Within rev-vdW-DF2, the band of the umbrella of CH3 bonded to N (mixed with the antisymmetric deformation of CH3 bonded to N; antisymmetric deformation of CH3 bonded to Si; the higher in wavenumber of 2 such; one mode per cell) at the reacting site after the step SiMe3(NMe2) → SiMe3* + NMe2* on bare GaN(10-10) (cell area 1.0 nm²) (remark: the product may have lower forms) is found to have a harmonic frequency of 1403 1/cm.

The ligand transfer F* + Hacac → acac* + HF, which hands acac to a top Al atom (originally bonded to 3 N and 3 F) on AlN(0001) with F:Al(top) = 3:4 (1.33 nm² surface cell) was studied in r²SCAN+rVV10 (remark: not checked against measurements; other bonds change too; the polar slab has an unscreened field; the product has a lower form), where its ΔE_rxn (separated reactants → separated products) equals -1.88 eV and its reaction energy of the product desorption step equals 1.85 eV.

Within PBEsol on r²SCAN geometries, interstitial Sb diffusion in pentatitanium trisilicide (Ti5Si3) [P6_3/mcm, no. 193] (remark: not checked against measurements) is found to have an E_m along [001] of 3.03 eV, an upper bound on the migration barrier for three-dimensional diffusion of 6.48 eV, a formation energy of the highest transition state for Sb migration, referenced to bulk Sb of 3.37 eV, an energy cost of the true interstitial over the most stable form, where it replaces a host atom on its site of 0.96 eV and a migration barrier for purely interstitial diffusion, without occupying a host lattice site of 2.07 eV.

A Cl atom (bonded to Ta, and to Si of the surface) of intact adsorbed TaCl5 on pristine Si0.5Ge0.5(100) with buckled dimers in a p(2×2) arrangement (adsorbed at an areal density of 0.82/nm²) was studied in r²SCAN ΔSCF on r²SCAN+rVV10 geometries (remark: its lab check passed, but had no case like this; one random arrangement of the alloy; partly dissociated, with a bond stretched by over 18%), where its Cl 2p3/2 core-level binding energy (CLBE, from the surface's pre-adsorption vacuum level, aligned to one measured peak) equals 204.26 eV.

V_O with added H near the a-ZrO2/a-Al2O3 interface (0.1 Å into the a-Al2O3 from interface 1) was studied in HSE06 hybrid DFT (remark: one site in one model; the passivant doesn't stay bonded at the defect; includes a wider rearrangement of the stack; its depth differs with its charge; this method missed its lab check), where its E_t − E_v (+3/+1), a-ZrO2 equals 3.39 eV.

interstitial H near the interface of HfO2/SiO2 on Si0.75Ge0.25(001) strained to Si (0.0 Å into the Si0.75Ge0.25 from interface 1, the upper (001) face of Si0.75Ge0.25 against SiO2, bonded to 1 Ge + 1 Si at charge +1, bonded to 1 Si at charge -1) was studied in TASK (remark: one site in one model; the same calculation in HSE06 missed its lab check), where its (+1/0) charge transition level above the VBM of Si0.75Ge0.25 equals 0.34 eV and its (0/-1) charge transition level above the VBM of Si0.75Ge0.25 equals 0.41 eV.

rock salt AlN with In on 4.17% of the cation sites and Lu on 4.17% of the cation sites (stress-free, one quasi-random Al44In2Lu2N48 cell) was studied in DFT (PBEsol) (remark: not checked against measurements), where its a-axis length equals 4.115 Å.

Within r2SCAN meta-GGA, Ca diffusion by exchange with a vacancy in hafnium carbide (HfC) [Fm-3m, no. 225] (substitutional on the Hf site, paired with V_Hf) (remark: not checked against measurements; an upper bound; a lower path may be missing; activation energies built on it missed their lab check) is found to have a migration barrier in all three dimensions of 5.24 eV and a highest transition-state energy among the impurity hops, referenced to the ground-state impurity–vacancy complex of 4.31 eV.

gaseous ReO2Me (name: methyldioxorhenium) was studied in binary-encounter-Bethe (BEB) theory on G0W0 levels//ωB97X-D3(BJ) (remark: not checked against measurements), where its maximum total ionisation cross section by electron impact equals 11.2 Å² and its E(σ_max) for electron-impact ionization equals 82 eV.

an intact Si-Si bond near the interface of SiO2 atop strain-relaxed Si0.25Ge0.75(001) (0.7 Å into the Si0.25Ge0.75 from interface 2, total charge 0, reaction: Si-Si + H2O → Si-OH + H-Si) was studied in r²SCAN + transition-state theory with a kT/h prefactor (remark: one path at one site in one model; the bonds that change differ from those named; the reactants have a lower arrangement; not checked against measurements), where its log10(k_f/s⁻¹) with zero-point energy correction at 125 °C equals -6.7 and its log10(k_f/s⁻¹) with zero-point energy correction at 400 °C equals 1.5.

Within PBEsol on HSE06 geometries, interstitial H (charge +1; at the interface; nearest its centre are H at 0.0 Å, Si at 1.6 Å and Ge at 1.7 Å) in a stack of heteroepitaxial Si0.5Ge0.5 on Si(001) constrained to the substrate's in-plane lattice constant (remark: atoms' shifts narrowly missed their lab check; one small model of the interface) is found to have an initial-state Si 2p binding energy shift due to the defect, for a single atom 1.6 Å from the defect centre of 0.68 eV, an initial-state Ge 2p binding energy shift due to the defect, for a single atom 3.1 Å from the defect centre of 0.34 eV and an initial-state Ge 2p binding energy shift due to the defect, for a single atom 3.2 Å from the defect centre of 0.35 eV.

the intermediate in the aqueous oxidation of the Si-Si bond of SiH3-SiH3 (a cluster model of silicon) by H2O2 (2 further explicit waters, etchant at 1 mol/L, multistep oxidation; at this point: with the bond whole) was studied in ωB97M-V/SMD//B3LYP-D4, where its Si-Si Wiberg bond order (bond to the leaving group) equals 0.98, its IAO atomic charge at the Si centre equals 0.34 e and its IAO charge on the leaving Si equals 0.52 e.

Within HSE06-D3(BJ), the band of the symmetric N-H stretch of NH2 bonded to Hf (one mode per cell) at the reacting site after the step O-HfBr3* + NH3 → O-HfBr2(NH2)* + HBr (earlier: HfBr4 binds at O-H and loses Br as HBr) on α-cristobalite SiO2(101) with 4.9 single silanols per nm² (1.6 nm² cell) (remark: not checked against measurements; the product may have lower forms) is found to have an IR band intensity per simulation cell (electric field along the surface normal) of 1.8 km/mol.

Within r2SCAN meta-GGA, a free-standing 1.19 nm thick (111) film of silver (Ag) [Fm-3m, no. 225] (5 layers of atoms, upper face decorated with ordered fluorine adatoms (6.9 nm⁻²), J ∥ [1-21], T = 300 K) (remark: not checked against measurements) is found to have a G_ball/W (ΔE_F = -0.2 eV) of 11.1 G₀/nm, a G_ball/W (ΔE_F = -0.1 eV) of 11.0 G₀/nm, a G_ball/W (ΔE_F = +0.1 eV) of 11.3 G₀/nm and a G_ball/W (ΔE_F = +0.2 eV) of 11.2 G₀/nm.

Within HSE06 on r²SCAN geometries, AlAs (F-43m) with Te on 3.12% of the As sites (6.8×10²⁰ cm⁻³) (periodic array of neutral dopants, at the undoped r2SCAN lattice, no spin-orbit coupling) (remark: not checked against measurements) is found to have a ΔE of the lowest split CBM level (doped minus undoped) of -0.194 eV, an unfolding weight of the lowest-energy CBM sublevel of 33 %, a change in energy on doping of the second-lowest level arising from the conduction band edge splitting of -0.010 eV and a spectral weight of the second-lowest CBM-derived level of 67 %.

Within r²SCAN+rVV10, the ligand transfer F* + AlCl(CH3)2 → CH3* + AlFCl(CH3), which hands CH3 to a top Y atom (originally bonded to 3 O and 3 F) on fluorinated bixbyite Y2O3(111), with 3.1 F per nm² (1.94 nm² cell) (remark: not checked against measurements; the ligand ends on another atom) is found to have a ΔE_rxn (separated reactants → separated products) of 0.92 eV.

Within rev-vdW-DF2 on r²SCAN+rVV10 geometries, single Cd atom on free-standing monolayer 1H-MoTe2 with one Te of the top layer substituted by O (remark: not checked against measurements) is found to have a crossing barrier from the upper face to the lower face, with the landed adatom as initial state of 3.33 eV and an energy barrier for penetration through the sheet from below, measured from the landing site of 3.08 eV.

An In atom (bonded to 5 O; to 6 O without the defect; 2.41 Å from the defect) at an O vacancy holding one H (charge -1; as H on metal; the missing O was bonded to 1 In, 2 Ga and 1 Zn; nearest metals Ga at 1.5 Å, Zn at 1.7 Å, In at 2.4 Å, Ga at 2.5 Å and Ga at 2.9 Å) in amorphous InGaZnO4 was studied in HSE06 on r²SCAN geometries (remark: such values missed their lab check, which had only other elements; a learned potential made the glass; it may ionize in a larger cell; metals trap two of the electrons, and in HSE06 such forms are almost never as stable as charge +1), where its C_Q (e²qQ/h) of ¹¹⁵In equals 279 MHz.

Within one-shot HSE06 on r²SCAN+rVV10 orbitals and geometries, a free-standing (001) slab of antipolar orthorhombic (Pbca) HfO2 with 6 cation layers (Miller indices referred to the 10.0 × 5.2 × 5.0 Å cell, unpassivated, 1 La_Hf + 1 H_i per 52 Å² surface cell, dopants in the second cation layer) (remark: the same calculation in r2SCAN+rVV10 missed its lab check; includes a move of the H to the surface; includes a rearrangement of a face with the dopants in the middle) is found to have a segregation energy, E(La at site) − E(La at slab centre) of -1.047 eV per La.

C_3≡C• near the diamond(111) interface with SiO2 (0.7 Å into the diamond from interface 2, total charge 0, reaction: C• + H2 → C-H + H) was studied in LC-ωPBE + transition-state theory with a kT/h prefactor (remark: one path at one site in one model; not checked against measurements), where its log10(k_f/s⁻¹) with zero-point energy correction at 125 °C equals 6.7, its log10(k_f/s⁻¹) with zero-point energy correction at 400 °C equals 9.5, its log10(k_rev/s⁻¹) with zero-point energy correction at 125 °C equals 4.9 and its log10(k_rev/s⁻¹) with zero-point energy correction at 400 °C equals 8.4.

An ordered monolayer of the thiol C11H25NS (R-SH → RS* + ½ H2, R = 11-aminoundecyl) on clean tungsten (110) surface (molecular coverage 4.72 nm⁻², 1 per periodic cell) was studied in optB88-vdW on rev-vdW-DF2 geometries (remark: not checked against measurements; noisy by about 0.05 eV), where its substrate work function before coating equals 5.07 eV.

A Cl atom (bonded to 3 Ta of the surface) of the adsorbed product of the step HfCl4 → HfCl3* + Cl* on bare Ta(110) surface (adsorbed at an areal density of 0.81/nm²) was studied in PBEsol ΔSCF on r²SCAN+rVV10 geometries (remark: its lab check passed, but had no case like this; the product may have lower forms), where its Cl 2p3/2 binding energy (referenced to the Fermi level, calibrated to one measured line) equals 199.76 eV.

Within transition-state theory on r²SCAN+rVV10, the reaction O-H* + Ti(C5Me5)(OMe)3 → O-Ti(OMe)3* + C5Me5H (first ligand exchange) on hydroxylated anatase TiO2(001) surface with a terminal OH density of 4.7 nm⁻² (1.28 nm² surface cell) (remark: this method missed its lab check on barriers; a barrierless path may exist; a lower path may exist) is found to have a log10 k (s⁻¹) for barrier crossing from the adsorbed state, 100 °C of -4.5, a log10 k (s⁻¹) for barrier crossing from the adsorbed state, 200 °C of -0.8, a log10 k (s⁻¹) for barrier crossing from the adsorbed state, 300 °C of 1.6 and a log10 k (s⁻¹) for barrier crossing from the adsorbed state, 400 °C of 3.3.

The reaction Al-O + NH3 → Al-NH2 + H-O of one molecule with one Al-O bond in amorphous LaAlO3 (at one 1.78 Å bond picked for a low transition state, with the attacked Al bonded to 4 O, and the leaving O to 2 Al and 2 La at angles of 99°, 109° and 136° to the bond) was studied in r²SCAN+rVV10 (remark: barely checked against measurements; a learned potential made the glass; other bonds change too; probably about 0.2 eV too low, to judge by coupled cluster on molecules; the search is unsure in glasses with a metal; includes a lasting rearrangement of the glass), where its ΔE‡ (relative to the separated gas molecule and glass) equals 0.47 eV.